Simulation summary

Crystal & Case & Theory & Remark & Energy change on moving the solute from a substitutional site in bulk Mo to the free-surface site where cleavage leaves it [eV] \\
\hline
Ta impurity at the Σ9 (114)[1$\bar{1}$0] symmetric tilt grain boundary in body-centered cubic Mo & 0.84 nm² per solute atom & r²SCAN & not checked against measurements & 0.12 \\